First-principles data

In-Ga-O in the amorphous phase (In:Ga at. ratio 3:1), O atom (bonded to 3 In and 1 Ga; 3.52 Å from the defect) at interstitial H (charge +1; as a hydroxyl; nearest metals In at 2.4 Å, In at 2.4 Å, In at 2.8 Å, In at 2.9 Å and In at 2.9 Å) by r2SCAN (remark: not checked against measurements; a learned potential made the glass; without the cell's charged background, about 0.2 eV higher per unit of positive charge; with the core hole its sign may differ) → initial-state O 1s core-level binding energy shift relative to the O average in the defect-free film -0.02 eV, initial-state O 1s core-level shift (CLS) from the same atom's binding energy in the pristine structure 0.21 eV
α-AlF3(01-12) with an added AlF3 monomer, reaction Al(NH2)* + F* + NH3(g) → Al(NH2)2* + HF(g) at the added Al atom (originally bonded to 5 F), 1.92 nm² surface cell by HSE06-D3(BJ)//r2SCAN+rVV10 (remark: not checked against measurements) → reaction energy of the ligand's uptake 0.33 eV
monoclinic HfO2, La_Hf-C_O complex, charge -2, spin 1/2, on the O site with 4 Hf at a mean 2.20 Å, about C1 symmetry, nucleus: La with 6 O at 2.25 to 2.46 Å and 1 C at 2.37 Å, part of the defect, 2.37 Å from the atom with the most spin by DD-PBE0 on HSE06 geometries → local spin population from Voronoi analysis 0.086 electrons
a-SiC:H with 42 at.% H (modeled as Si40C44H60), reaction Si-H + CH3OH → Si-OCH3 + H2 of one molecule with one Si-H bond, one representative bond, length 1.49 Å, reacting Si center with 1 H and 3 C neighbors, departing H with 1 Si by transition-state theory on r2SCAN+rVV10 (remark: not checked against measurements; the glass is a bond-switching model; may be several orders of magnitude too high; no tunnelling or back reaction) → log10 of the first-order rate constant in s⁻¹ at 25 °C for a molecule adjacent to the bond -17.6, log10 of the number of reactions per bond per second at 25 °C when equilibrated with the gas at 1 bar -37.6
bare TiN(100), ordered monolayer of the alcohol C4H10O (R-OH → RO* + ½ H2, R = butyl), 4.48 molecules per nm², 2 per cell by optB88-vdW on rev-vdW-DF2 geometries (remark: not checked against measurements; noisy by about 0.05 eV) → φ (uncoated substrate) 3.19 eV
amorphous phase of In-Ga-Zn-O with 1:2:1 cation stoichiometry, O atom (bonded to 2 In, 1 Ga and 1 Zn at 1.86 to 2.38 Å), sample 6, generated by quenching, no defect introduced by LAK on r2SCAN geometries (remark: such values missed their lab check; a learned potential made the glass) → C_Q(¹⁷O) -3.37 MHz
reaction HCl* + O* → OH* + Cl* on Al/Cu-terminated η2-CuAl(001) (axes b < c < a) by harmonic transition-state theory on rev-vdW-DF2 (remark: this method missed its lab check on barriers) → base-10 logarithm of the per-site forward rate constant in s⁻¹ at 200 °C and unit coverages 11.7, base-10 logarithm of the per-site forward rate constant in s⁻¹ at 300 °C and unit coverages 11.9, base-10 logarithm of the per-site forward rate constant in s⁻¹ at 400 °C and unit coverages 12.1, log10 of the reverse rate coefficient in s⁻¹ per surface site at 300 °C, for unit coverages of the reacting species -0.7
B1 PbS, point defect H_S by r2SCAN+rVV10 → shortest H–Pb separation, defect charge +1 2.25 angstrom, magnitude of the H displacement from its lattice site for defect charge +1 0.93 angstrom
HfN [Fm-3m], randomly placed Ru atoms on Hf sites, 12.0 per 100 lattice sites, or 24% of the Hf sites by r2SCAN on PBEsol geometries (remark: not fully relaxed) → approximate Hf share of the projected DOS at the Fermi level 48 %, approximate N share of the projected DOS at the Fermi level 14 %, approximate Ru share of the projected DOS at the Fermi level 38 %
6-layer stack of WS2 in AbA BcB CaC AbA CaC BcB stacking, stacking sequence read from the bottom up, capital letters denote anions by LDA (remark: not checked against measurements) → valence band edge referenced to the upper vacuum level -5.161 eV, CBM energy referenced to the top-surface vacuum level -4.271 eV
RuCp2 adsorbed on a free monolayer of MoSe2, associative (non-dissociative) adsorption at 0.66 nm⁻² by rev-vdW-DF2//r2SCAN+rVV10 (remark: not checked against measurements) → adsorption energy (negative if bound) -0.43 eV
zinc-blende InAs [F-43m], interstitial Si, charge +2 by r2SCAN + T-matrix (remark: not checked against measurements; the defect's scattering is probably a little low; a charged defect's resonance can depend on the cell's size; the host's gap nearly or wholly closes in this functional) → ν_res, lowest resonant scattering frequency of phonons, sharp or broad, from phase shifts 2.3 THz
bare (110) surface of rutile GeO2, etch step Br2(g) → Br (on 1 Ge) + Br (on 1 O) (Br2 breaking its Br-Br bond), 1.07 nm² surface cell by r2SCAN+rVV10 (remark: sensitive to the slab's thickness) → ΔZPE for reactant adsorption 0.02 eV, ZPE(product) − ZPE(separated reactants) 0.02 eV
Si2H6* ⟶ SiH3SiH2* + H* on a 5.1 nm⁻² F-precovered, Si-terminated PtSi(011) surface (b < a < c), surface cell area 1.58 nm² by r2SCAN+rVV10//rev-vdW-DF2 (remark: the same calculation in rev-vdW-DF2 missed its lab check on clean surfaces' barriers; it may split as it lands) → activation barrier relative to the adsorbed reactant 0.38 eV
an extra O atom in amorphous TiB2, in one cell, at the most stable site, with nearby atoms B 1.47, Ti 1.96, Ti 1.97, Ti 2.04 Å away by r2SCAN (remark: a learned potential made the glass) → O Bader charge -1.49 e, approximate volume change per added O atom 8.3 Å3, largest shift in a host atom's position (one boron atom) 1.07 angstrom
amorphous SiBCN containing 8 atomic percent hydrogen (modeled as Si28B24N54C8H10), one NO molecule by transition-state theory on r2SCAN on r2SCAN+rVV10 geometries (remark: not checked against measurements; the glass is a bond-switching model; the search can miss sites where the gas takes an electron or reacts; may hold only below about 10^4 Pa; for the intact gas, which may also react with the glass; may be too low, as a cell with no path isn't counted; uncertain by an order of magnitude or more; a real film may be far more permeable; in some cells what the saddle joins is unconfirmed, or the barrier is only a lower bound for its path, or the top is approximate, as no saddle converged) → base-10 logarithm of the dilute-gas permeability P in mol/(m s Pa) at 25 °C, median across 4 cells -33.2